WC gives tetragonal Cu3Rh2 [I4/mmm, tetragonal] (remark: doubtful) a magnetic moment of 0.19 μB per atom.
BLYP predicts that rhombohedral Ir3Fe [R-3m, rhombohedral] has a magnetic moment of 0.74 μB per atom.
HLE17 predicts that trigonal RuNaF6 [P312, trigonal] has a magnetic moment of 0.38 μB per atom.
SCAN gives Na2CrOCl5 [Cm] a magnetic moment of 0.11 μB per atom.
DFT-PBEsol predicts that tetragonal Al2RuCo3 [P4mm, tetragonal] has a magnetic moment of 0.78 μB per atom.
rVV10 gives monoclinic Pt2MoS6 [C2/m, monoclinic] a magnetic moment of 0.20 μB per atom.
HSEsol gives rhombohedral CoRbF6 [R-3m, rhombohedral] a magnetic moment of 0.25 μB per atom.
mTASK gives tetragonal iron dioxide [P42nm, tetragonal] a magnetic moment of 0.00 μB per atom.